First-principles data

When Zr3O3N2 in Cm is calculated with r²SCAN, the electron mass (along b) is 0.41 m_e, the electron mass (at 11° from the normal to the ab plane) is 1.9 m_e and the electron mass (at 11° from a) is 8.1 m_e.